{"formula": "LaFe₂GeP", "sg": "I4mm", "xc": "r2SCAN", "electrons per atom (filled shells, La 5d)": 2.3, "band centre from the Fermi level (filled shells, La 5d) [eV]": -2.89, "electrons per atom (filled shells, La 4f)": 0.2, "band centre from the Fermi level (filled shells, La 4f) [eV]": -1.94, "electrons per atom (filled shells, Fe 3d)": 6.8, "band centre from the Fermi level (filled shells, Fe 3d) [eV]": -2.55}
{"formula": "Sn₅Te₇", "sg": "P3̄m1", "xc": "r²SCAN+rVV10", "interband ε2 (3 eV)": 23, "interband ε2 (5 eV)": 4.7}